Relaxed structures from a DFT study of N on O's site near the interface of amorphous HfO2 on amorphous InGa3Zn2O8

They can include metastable forms and reference structures, such as a clean host or a free molecule. Learned potentials proposed many of the starting structures, and made any amorphous part.

A periodic cell (Ga30Hf40In10NO159Zn20, charge +1), relaxed in r2SCAN:
260
Lattice="11 0 0 0 11 0 0 0 25.96" pbc="T T T"
O 6.322 8.391 0.002
Ga 0.875 4.831 0.225
O 0.648 1.337 0.357
Ga 1.85 9.354 0.554
O 4.549 5.744 0.728
O 4.333 10.993 0.662
O 0.57 8.054 0.818
O 3.493 8.468 0.909
Zn 4.803 1.898 0.985
O 10.305 5.834 0.958
In 9.73 2.45 1.078
O 7.719 9.967 1.329
Zn 7.309 0.858 1.744
O 1.878 5.528 1.678
O 7.218 5.886 1.711
Zn 7.118 7.987 1.786
In 9.819 9.828 1.822
O 1.081 10.385 1.921
Ga 1.436 1.328 2.099
Zn 5.766 4.582 2.075
Ga 4.558 9.792 2.102
O 3.193 2.053 2.16
O 6.244 2.63 2.166
O 0.626 3.079 2.342
Ga 0.559 6.792 2.274
O 9.072 7.795 2.329
O 9.371 0.873 2.455
O 8.905 3.736 2.538
Ga 8.929 5.62 2.54
In 3.522 6.789 2.455
Zn 2.693 3.869 2.684
O 5.295 8.101 2.85
O 5.825 0.074 3.024
O 1.764 7.872 3.163
O 4.308 4.923 3.369
O 3.389 10.204 3.467
O 10.629 5.824 3.559
Zn 4.117 1.052 3.686
Zn 7.585 2.901 3.651
Ga 1.551 9.694 3.703
Ga 0.228 4.101 3.865
O 1.219 0.813 4.03
O 10.366 9.664 3.968
O 8.216 6.055 4.31
In 10.136 0.826 4.481
O 1.961 4.327 4.542
In 9.111 7.966 4.478
Ga 6.801 10.685 4.52
Ga 5.54 7.873 4.702
O 7.162 8.916 4.704
O 3.607 6.954 4.844
O 8.084 1.009 4.942
O 10.271 3.004 4.987
Ga 3.545 5.083 5.141
O 3.775 2.054 5.234
O 6.723 3.553 5.199
Ga 7.314 5.205 5.639
O 1.703 9.39 5.561
O 5.997 6.469 5.769
O 5.969 0.319 6.045
In 1.98 1.318 5.954
Ga 2.879 8.121 6.052
Zn 5.148 2.917 6.225
O 4.686 8.767 6.35
O 9.784 7.961 6.436
O 10.871 0.359 6.524
Zn 0.094 9.349 6.643
Ga 7.553 1.235 6.779
Ga 10.451 3.469 6.752
O 4.143 4.563 6.814
O 1.094 2.742 7.208
O 10.638 5.235 7.159
Ga 4.84 10.443 7.153
O 3.143 0.114 7.325
O 8.027 5.237 7.371
Zn 5.803 7.355 7.42
O 9.104 2.381 7.517
Ga 9.248 6.641 7.593
O 2.193 7.46 7.615
O 6.402 2.38 7.695
O 8.342 10.823 7.828
Ga 9.991 0.714 8.139
Zn 1.104 5.899 8.068
O 7.497 7.756 8.327
O 0.622 9.744 8.556
Ga 4.3 4.712 8.721
Ga 2.301 10.463 8.825
O 5.789 10.515 8.754
Zn 1.823 2.756 8.895
In 7.784 3.6 8.889
O 4.685 6.772 8.891
Ga 7.537 9.523 8.948
O 3.859 2.908 9.113
O 10.336 6.994 9.148
Zn 5.535 1.598 9.227
Ga 2.996 7.485 9.333
O 2.525 5.477 9.395
O 6.046 4.656 9.549
O 3.531 9.302 9.567
O 2.03 0.93 9.827
O 10.146 1.09 9.885
Ga 0.071 8.686 9.961
O 9.285 9.401 10.104
O 9.251 4.241 10.218
In 6.423 6.636 10.162
O 7.431 1.983 10.348
Ga 9.694 5.971 10.581
O 1.549 7.626 10.562
O 6.527 8.926 10.574
O 1.274 3.331 10.666
Ga 4.94 10.017 10.661
O 4.901 0.927 10.962
In 3.22 2.218 11.127
Zn 0.655 0.609 11.163
Ga 8.694 0.883 11.222
Ga 1.948 5.091 11.21
O 8.249 6.87 11.204
N 8.931 9.997 11.437
O 0.11 5.481 11.647
O 3.538 4.221 11.673
O 0.61 9.646 11.659
In 10.426 3.32 11.819
Zn 6.278 2.158 11.944
Ga 7.869 8.563 11.918
O 5.373 6.603 11.967
O 10.17 1.337 12.421
O 4.452 9.468 12.355
Ga 1.243 8.059 12.495
O 2.297 1.021 12.602
Ga 4.89 4.995 12.6
O 7.365 0.773 12.77
O 2.13 6.4 12.86
Zn 10.268 10.221 13.055
O 5.809 3.508 13.167
Zn 5.516 8.106 13.249
O 1.04 3.608 13.409
O 10.584 7.514 13.366
Zn 3.21 10.367 13.411
O 9.496 4.314 13.558
O 7.442 8.304 13.629
Hf 0.173 5.511 13.808
O 2.092 8.707 14.139
Hf 1.835 2.025 14.319
O 4.217 5.297 14.331
Zn 9.003 7.578 14.623
Hf 7.055 0.733 14.684
Hf 3.09 6.927 14.746
O 0.049 10.504 14.786
O 4.856 7.842 15.028
O 2.841 0.173 15.136
O 5.35 1.774 15.223
O 8.469 2.159 15.296
Hf 5.129 3.755 15.27
O 1.558 5.684 15.314
O 5.706 10.321 15.362
O 8.438 10.534 15.39
O 3.011 3.073 15.518
Hf 8.734 4.178 15.514
O 6.904 4.87 15.513
O 9.974 5.872 15.521
O 0.63 1.838 15.858
Hf 9.848 0.767 16.072
Hf 1.285 9.486 16.08
O 7.957 7.655 16.262
Hf 6.192 8.642 16.422
Hf 4.346 0.334 16.56
O 2.55 7.749 16.605
O 10.871 8.04 16.648
O 10.953 4.009 16.973
Hf 0.56 6.116 17.022
O 5.241 4.005 17.244
Hf 1.784 3.024 17.256
O 8.401 4.292 17.549
O 10.34 10.34 17.49
O 5.41 7.124 17.594
O 2.344 10.362 17.573
O 5.92 1.097 17.701
O 4.823 9.651 17.735
Hf 6.767 5.542 17.842
Hf 9.081 8.459 17.812
O 9.439 1.746 17.86
O 3.439 1.841 17.908
O 2.116 4.899 17.989
O 7.43 9.615 17.969
Hf 3.595 8.022 18.418
O 0.963 1.797 18.679
O 8.153 6.815 18.737
Hf 9.97 3.604 18.781
O 10.671 5.748 18.841
Hf 5.241 2.763 18.864
O 1.601 7.56 19.01
Hf 10.125 0.427 19.233
Hf 6.502 10.964 19.321
Hf 2.628 0.492 19.381
O 6.099 4.697 19.513
O 10.084 8.387 19.573
O 3.784 6.414 19.664
O 6.93 2.045 19.838
Hf 1.726 5.646 19.921
O 4.603 0.902 20.017
O 3.272 9.418 20.012
O 0.812 10.681 20.097
O 8.425 10.777 20.134
O 8.792 4.475 20.162
O 0.671 3.935 20.264
Hf 9.408 6.437 20.424
O 9.836 2.072 20.455
O 4.143 3.411 20.453
Hf 0.898 8.721 20.583
O 6.166 9.755 20.98
O 2.314 1.61 21.153
Hf 4.712 5.298 21.197
Hf 7.601 3.27 21.305
O 0.367 6.741 21.279
O 8.072 7.675 21.342
Hf 0.52 2.373 21.514
O 2.624 5.555 21.74
Hf 8.143 9.609 21.846
Hf 4.359 9.033 21.85
Hf 4.18 2.002 22.039
O 6.604 4.888 22.024
O 5.287 7.174 21.995
O 10.306 9.471 21.951
O 2.297 8.393 22.123
O 9.094 5.628 22.405
O 6.197 2.136 22.506
O 4.18 10.946 22.511
O 4.222 3.979 22.918
Hf 7.239 6.658 22.941
O 8.675 2.824 22.963
O 0.454 3.52 23.123
Hf 1.636 6.721 23.096
O 0.428 0.954 23.22
O 7.253 8.686 23.52
O 8.709 10.755 23.506
Hf 10.703 10.162 23.77
Hf 9.625 4.411 23.909
O 3.176 1.71 24.027
O 0.343 8.192 23.963
O 4.304 8.916 23.996
Hf 7.102 2.192 24.406
O 3.126 6.364 24.402
O 0.325 5.785 24.526
O 5.82 5.969 24.47
Hf 1.266 2.198 24.646
Hf 3.938 10.852 24.557
O 6.077 0.297 24.652
O 8.545 6.483 24.689
Hf 4.15 4.488 24.809
O 1.935 10.275 24.941
O 8.033 3.898 25.118
Hf 7.52 9.975 25.165
O 5.429 3 25.403
Hf 10.216 7.355 25.408
Hf 4.668 7.465 25.355
O 10.679 3.495 25.522
O 2.337 3.828 25.476
O 9.632 9.41 25.523
Zn 7.22 5.485 25.818
O 8.198 1.251 25.882

A periodic cell (Ga30Hf40In10NO159Zn20, charge -1), relaxed in r2SCAN:
260
Lattice="11 0 0 0 11 0 0 0 25.96" pbc="T T T"
O 6.273 8.382 0.013
Ga 0.835 4.844 0.206
O 0.57 1.31 0.379
Ga 1.782 9.348 0.566
O 4.246 10.976 0.645
O 4.485 5.73 0.725
O 0.56 7.998 0.786
O 3.423 8.451 0.916
Zn 4.716 1.879 0.977
O 10.236 5.837 0.951
In 9.698 2.425 1.1
O 7.674 9.96 1.326
Zn 7.239 0.849 1.737
O 1.802 5.502 1.687
O 7.149 5.881 1.709
Zn 7.048 7.984 1.811
In 9.737 9.855 1.878
O 0.957 10.347 1.937
Ga 1.348 1.281 2.144
O 3.101 2.002 2.14
O 6.188 2.62 2.098
Zn 5.672 4.579 2.053
Ga 4.446 9.765 2.091
Ga 0.491 6.784 2.278
O 9.024 7.806 2.342
O 0.536 3.031 2.361
O 8.883 3.761 2.524
Ga 8.878 5.65 2.521
In 3.429 6.74 2.493
O 9.231 0.904 2.553
Zn 2.588 3.805 2.689
O 5.73 0.043 2.943
O 5.179 8.067 2.858
O 1.675 7.882 3.166
O 4.208 4.835 3.335
O 3.274 10.212 3.443
Zn 7.505 2.957 3.549
O 10.569 5.806 3.556
Zn 4.051 1.013 3.717
Ga 1.446 9.692 3.763
Ga 0.097 4.061 3.867
O 10.276 9.67 4.02
O 1.097 0.785 4.061
O 8.162 6.068 4.279
O 1.833 4.238 4.539
In 9.031 7.972 4.516
Ga 6.623 10.603 4.478
In 9.975 0.811 4.62
Ga 5.418 7.823 4.709
O 7.048 8.841 4.662
O 3.443 6.78 4.808
O 10.168 2.989 5.046
O 3.679 2.23 5.093
O 6.614 3.567 5.051
Ga 3.459 4.909 5.144
O 7.933 0.733 5.166
Ga 7.242 5.176 5.557
O 1.61 9.298 5.602
O 5.893 6.389 5.716
O 5.521 0.135 5.863
In 1.929 1.454 5.927
Ga 2.697 7.92 6.029
Zn 5.146 2.826 6.147
O 4.511 8.585 6.287
O 9.716 7.967 6.469
O 10.888 0.449 6.59
Zn 10.994 9.406 6.682
Ga 10.47 3.48 6.802
O 4.12 4.474 6.824
Ga 7.091 0.608 6.943
O 1.176 2.894 7.238
O 10.564 5.256 7.172
O 3.006 0.281 7.322
O 7.986 5.163 7.258
Ga 4.535 10.195 7.253
Zn 5.692 7.229 7.395
O 6.377 2.227 7.535
Ga 9.174 6.611 7.602
O 2.006 7.264 7.578
O 9.317 2.47 7.807
O 8.492 10.673 7.823
Ga 9.951 0.737 8.239
O 7.454 7.597 8.226
Zn 0.972 5.771 8.258
O 6.075 10.487 8.265
O 0.393 9.853 8.634
In 7.715 3.568 8.659
Ga 4.214 4.686 8.739
Ga 2.18 10.46 8.778
O 4.565 6.667 8.859
O 3.523 9.244 8.858
Ga 7.566 9.356 8.868
Zn 1.754 2.683 8.983
Zn 5.416 1.641 9.145
O 3.766 2.893 9.152
O 10.269 6.88 9.223
Ga 2.897 7.507 9.236
O 6.025 4.642 9.513
O 2.403 5.474 9.559
O 1.89 0.815 9.948
Ga 10.812 8.671 9.97
O 9.878 1.001 10.119
O 7.12 2.109 10.127
In 6.326 6.657 10.165
O 9.04 9.255 10.169
O 6.46 8.842 10.406
O 8.896 4.153 10.487
O 1.534 7.974 10.528
O 4.702 0.631 10.574
Ga 9.574 5.87 10.68
O 1.165 3.175 10.755
Ga 8.236 0.925 11.026
Zn 0.465 0.416 11.14
In 3.288 2.006 11.164
O 8.148 6.831 11.185
Ga 1.894 4.867 11.343
Ga 5.606 10.279 11.339
Zn 7.308 3.501 11.6
O 3.558 4.035 11.68
O 0.036 5.373 11.67
Ga 8.006 8.785 11.69
O 5.172 6.67 11.91
O 0.158 9.588 11.859
In 10.323 3.107 11.999
N 7.333 10.699 12.133
O 8.434 2.079 12.521
Ga 4.773 5.043 12.514
Ga 1.232 8.06 12.457
O 4.617 9.36 12.524
O 2.16 6.354 12.789
O 0.108 1.281 12.865
O 2.961 0.995 12.956
O 6.236 4.06 13.01
Zn 5.783 7.972 13.272
O 1.334 3.754 13.352
O 10.674 7.448 13.408
O 7.682 8.205 13.392
Zn 10.438 10.37 13.472
Zn 3.473 10.229 13.68
O 9.738 4.213 13.772
Hf 0.276 5.54 13.834
Hf 7.411 0.791 14.069
Hf 1.68 2.002 14.095
O 2.176 8.635 14.055
O 4.29 5.237 14.353
Zn 9.005 7.482 14.562
O 5.767 1.998 14.741
Hf 3.204 6.927 14.704
O 8.936 10.685 14.679
O 4.96 7.899 15.021
Hf 5.673 3.984 15.068
O 0.476 10.657 15.097
O 8.549 2.151 15.332
O 1.671 5.7 15.344
O 6.133 10.593 15.312
O 3.153 2.532 15.511
O 7.273 5.048 15.587
O 10.074 5.969 15.587
O 3.269 10.627 15.563
O 0.561 2.058 15.791
Hf 9.093 4.116 15.755
Hf 9.973 0.831 16.088
Hf 4.638 0.968 16.145
O 7.974 7.899 16.167
Hf 1.588 9.429 16.181
Hf 6.181 8.849 16.462
O 2.731 7.662 16.616
O 0.003 8.09 16.743
O 10.957 4.08 16.988
O 5.406 3.93 17.068
Hf 0.674 6.176 17.059
Hf 1.868 2.972 17.162
O 10.062 10.376 17.514
O 5.973 1.192 17.647
O 5.49 7.172 17.597
O 8.448 4.266 17.693
Hf 6.839 5.597 17.821
Hf 9.139 8.479 17.766
O 3.507 1.839 17.901
O 9.55 1.82 17.881
O 4.925 9.71 17.935
O 2.128 10.091 17.925
O 2.17 4.822 18.007
O 7.475 9.656 17.963
Hf 3.69 8.064 18.455
O 1.062 1.802 18.602
O 8.233 6.823 18.691
Hf 5.282 2.821 18.832
Hf 10.062 3.633 18.868
O 10.747 5.747 18.883
O 1.662 7.512 19.009
Hf 10.063 0.414 19.264
Hf 2.664 0.494 19.34
Hf 6.406 10.921 19.252
O 6.081 4.743 19.447
O 10.132 8.42 19.567
O 3.833 6.425 19.68
O 6.92 2.079 19.824
Hf 1.776 5.619 19.924
O 4.622 0.925 20.015
O 3.258 9.407 20.112
O 8.359 10.801 20.144
O 8.849 4.504 20.238
O 0.765 10.776 20.187
O 0.714 3.908 20.329
O 4.165 3.432 20.439
Hf 9.455 6.478 20.442
O 9.844 2.082 20.467
Hf 0.962 8.762 20.527
O 6.135 9.737 20.965
O 2.345 1.6 21.154
Hf 4.729 5.306 21.196
Hf 7.625 3.25 21.295
O 0.398 6.774 21.269
O 8.056 7.675 21.324
Hf 0.54 2.304 21.539
O 2.646 5.582 21.753
Hf 8.108 9.617 21.829
Hf 4.359 9.035 21.882
O 10.261 9.475 21.948
Hf 4.193 2.001 22.015
O 6.63 4.886 21.994
O 5.287 7.169 22.017
O 2.267 8.425 22.166
O 9.125 5.685 22.449
O 6.212 2.133 22.509
O 4.204 10.955 22.528
O 4.225 3.965 22.909
Hf 7.23 6.662 22.945
O 8.685 2.807 22.963
O 0.449 3.479 23.139
Hf 1.608 6.745 23.085
O 0.408 0.933 23.236
O 7.206 8.688 23.508
O 8.659 10.756 23.509
Hf 10.654 10.148 23.763
Hf 9.622 4.39 23.9
O 3.135 1.706 24.029
O 0.292 8.188 23.958
O 4.261 8.912 24.024
Hf 7.078 2.187 24.413
O 3.088 6.356 24.405
O 0.292 5.782 24.523
O 5.779 5.959 24.469
Hf 3.887 10.85 24.562
O 6.047 0.297 24.687
Hf 1.232 2.177 24.678
O 8.478 6.519 24.714
Hf 4.114 4.477 24.797
O 1.882 10.278 24.955
O 7.996 3.912 25.084
Hf 7.479 9.956 25.163
O 5.389 2.989 25.393
Hf 4.616 7.449 25.374
Hf 10.169 7.36 25.406
O 10.644 3.491 25.537
O 2.301 3.819 25.48
O 9.59 9.406 25.529
Zn 7.18 5.481 25.817
O 8.183 1.259 25.895

A periodic cell (Ga30Hf40In10NO159Zn20, charge +3, net moment 2 μB), relaxed in r2SCAN:
260
Lattice="11 0 0 0 11 0 0 0 25.96" pbc="T T T"
O 6.331 8.367 0.006
Ga 0.867 4.847 0.224
O 0.633 1.39 0.409
Ga 1.856 9.338 0.563
O 4.399 10.92 0.637
O 4.549 5.699 0.75
O 0.506 8.099 0.867
O 3.48 8.428 0.902
Zn 4.896 1.812 0.981
In 9.658 2.417 0.986
O 10.326 5.825 0.95
O 7.758 9.902 1.346
O 1.895 5.608 1.631
O 7.234 5.822 1.72
Zn 7.355 0.784 1.799
Zn 7.143 7.927 1.779
In 9.852 9.746 1.816
O 1.113 10.392 1.909
Ga 1.461 1.332 2.121
O 3.254 1.963 2.083
Zn 5.777 4.537 2.056
Ga 4.599 9.768 2.109
O 6.272 2.611 2.175
Zn 2.777 3.848 2.274
Ga 0.551 6.811 2.296
O 9.427 0.832 2.374
O 9.067 7.699 2.368
O 0.884 3.186 2.453
O 8.932 3.678 2.483
In 3.532 6.803 2.45
Ga 8.959 5.554 2.567
O 5.351 8.085 2.805
O 5.834 0.049 2.999
O 1.764 7.873 3.2
O 4.2 4.77 3.292
O 3.417 10.176 3.465
Zn 7.617 2.879 3.635
O 10.667 5.792 3.563
Zn 4.103 1.036 3.703
Ga 1.558 9.718 3.678
O 10.348 9.606 3.939
O 1.218 0.793 4.006
Ga 0.42 4.154 3.974
In 10.12 0.772 4.393
O 8.25 5.923 4.352
In 9.088 7.894 4.502
Ga 6.757 10.647 4.533
O 3.753 6.921 4.678
Ga 5.589 7.831 4.673
O 7.171 8.896 4.728
O 8.037 1.009 4.774
O 10.349 2.962 4.905
O 1.837 4.657 5.131
Ga 3.656 5.03 5.07
O 3.635 2.146 5.159
O 6.856 3.379 5.344
O 1.724 9.418 5.523
Ga 7.343 5.13 5.724
O 6.039 6.417 5.747
Ga 2.9 8.092 5.82
O 5.793 0.422 5.925
In 1.908 1.319 5.967
Zn 5.002 2.804 6.305
O 4.67 8.766 6.262
O 10.835 0.231 6.401
Ga 7.389 1.562 6.492
O 9.733 7.882 6.468
Zn 0.134 9.186 6.592
Ga 10.36 3.431 6.668
O 4.243 4.54 6.749
Zn 1.633 5.221 7.072
Ga 4.726 10.452 7.076
O 10.7 5.132 7.171
O 2.161 7.208 7.219
O 3.033 0.135 7.33
O 0.956 2.656 7.269
O 8.961 2.414 7.352
Zn 5.752 7.295 7.397
O 8.086 10.872 7.444
O 8.043 5.274 7.459
Ga 9.487 6.467 7.604
Ga 9.709 0.644 7.761
O 6.32 2.383 7.753
O 7.166 7.913 8.529
O 0.564 9.446 8.521
Ga 4.262 4.522 8.705
Ga 7.314 9.713 8.673
O 5.604 10.496 8.729
O 4.613 6.62 8.804
Ga 2.143 10.376 8.76
In 7.654 3.618 8.947
O 2.442 5.103 8.856
Ga 2.919 7.27 8.913
Zn 0.697 2.189 9.061
O 3.956 2.71 9.094
Zn 5.481 1.476 9.29
O 10.024 7.03 9.324
O 3.381 9.139 9.323
O 10.058 1.103 9.464
O 5.97 4.634 9.603
O 1.731 0.699 9.93
Ga 0.312 8.258 9.899
In 6.235 6.64 10.219
O 8.298 10.065 10.249
O 9.102 4.181 10.337
O 1.707 7.095 10.287
O 7.215 1.942 10.497
O 0.955 3.27 10.571
Ga 1.632 5.139 10.589
Ga 8.68 0.843 10.672
Ga 4.532 9.884 10.667
Ga 9.475 5.926 10.755
In 2.964 2.23 10.865
O 4.626 0.757 10.998
O 6.011 8.744 11.091
O 8.083 6.971 11.292
O 3.151 4.362 11.36
O 0.472 9.256 11.484
Zn 0.673 0.198 11.563
O 0.054 5.534 11.649
Ga 7.85 8.8 11.555
In 10.368 3.262 11.962
O 5.302 6.343 12.046
O 9.86 1.106 12.143
Zn 5.886 1.945 12.095
O 3.57 9.222 12.158
O 2.149 1.084 12.594
Ga 4.337 4.933 12.575
Zn 5.092 8.102 12.834
Ga 1.288 8.246 12.812
O 6.972 0.593 13.092
O 2.183 6.629 13.071
O 8.559 9.272 13.108
N 6.137 10.61 13.137
O 4.743 3.123 13.2
O 1.127 3.654 13.376
O 9.433 4.372 13.461
Zn 3.241 10.464 13.505
Zn 9.049 0.05 13.64
O 10.758 7.49 13.643
Hf 0.271 5.525 13.816
Hf 2.459 2.381 14.152
O 4.318 5.446 14.381
O 2.131 8.852 14.443
Zn 9.2 8.1 14.489
O 4.971 8.15 14.803
O 3.537 0.638 14.93
Hf 3.154 7.019 14.858
O 0.423 10.628 15.087
O 6.82 2.651 15.192
Hf 5.313 3.955 15.337
O 9.285 2.27 15.402
Hf 8.627 4.166 15.37
O 1.654 5.675 15.375
O 10.045 5.627 15.547
O 8.855 10.828 15.523
O 1.202 2.066 15.627
O 6.896 5.266 15.678
O 6.052 10.702 15.749
O 3.425 3.23 15.76
O 8.05 8.022 15.997
Hf 10.581 0.999 16.277
Hf 7.549 1.109 16.269
Hf 6.198 8.731 16.324
Hf 1.213 9.335 16.322
Hf 4.321 0.315 16.718
O 2.721 7.763 16.731
O 10.842 7.858 16.709
Hf 0.486 5.917 16.998
O 0.057 3.87 17.084
Hf 1.958 3.056 17.26
O 5.347 4.023 17.343
O 8.417 4.156 17.488
O 5.53 7.158 17.546
O 2.484 10.461 17.495
O 10.554 10.211 17.553
O 5.961 1.235 17.702
Hf 9.119 8.477 17.75
Hf 6.829 5.503 17.844
O 4.909 9.643 17.817
O 9.032 1.432 17.859
O 2.187 4.946 17.982
O 7.566 9.8 17.979
O 3.433 1.824 18.084
O 0.597 1.645 18.207
Hf 3.724 7.946 18.485
O 8.256 6.81 18.601
Hf 9.983 3.437 18.738
O 10.739 5.698 18.902
Hf 5.267 2.83 18.981
O 1.69 7.59 19.113
Hf 10.063 0.234 19.259
Hf 6.53 10.958 19.45
Hf 2.737 0.349 19.48
O 6.181 4.659 19.623
O 10.065 8.464 19.581
O 3.859 6.333 19.675
O 6.954 2.048 19.875
Hf 1.733 5.605 19.901
O 3.377 9.427 20.03
O 4.681 0.88 20.064
O 0.798 3.764 20.131
O 8.871 4.408 20.135
O 0.858 10.662 20.087
O 8.385 10.8 20.302
O 9.945 1.956 20.37
Hf 9.431 6.397 20.406
O 4.125 3.412 20.519
Hf 0.879 8.688 20.623
O 6.176 9.712 21.021
O 2.33 1.567 21.104
Hf 7.584 3.338 21.309
Hf 4.699 5.289 21.275
O 0.343 6.714 21.293
O 8.074 7.623 21.331
Hf 0.538 2.319 21.521
O 2.611 5.543 21.737
Hf 4.372 9.006 21.913
Hf 8.167 9.553 21.912
O 5.291 7.156 22.047
O 10.318 9.446 21.99
Hf 4.179 2.001 22.099
O 6.574 4.868 22.118
O 2.319 8.372 22.12
O 9.078 5.567 22.367
O 6.181 2.137 22.498
O 4.16 10.933 22.524
O 8.686 2.805 22.923
O 4.193 3.968 22.962
Hf 7.258 6.629 22.965
O 0.477 3.504 23.108
Hf 1.659 6.7 23.114
O 0.447 0.941 23.241
O 8.723 10.736 23.537
O 7.277 8.64 23.555
Hf 10.725 10.145 23.808
Hf 9.64 4.379 23.891
O 3.179 1.709 24.045
O 0.39 8.182 23.996
O 4.297 8.899 24.028
Hf 7.108 2.14 24.377
O 3.148 6.331 24.407
O 0.338 5.766 24.509
O 5.846 5.931 24.516
O 6.08 0.267 24.605
Hf 3.938 10.836 24.575
Hf 1.274 2.193 24.674
O 8.58 6.404 24.674
Hf 4.176 4.46 24.857
O 1.919 10.292 24.963
O 8.089 3.811 25.14
Hf 7.525 9.962 25.197
O 5.463 2.961 25.396
Hf 10.224 7.327 25.405
Hf 4.687 7.439 25.375
O 10.7 3.494 25.513
O 9.625 9.365 25.509
O 2.361 3.805 25.569
Zn 7.265 5.404 25.83
O 8.165 1.171 25.875
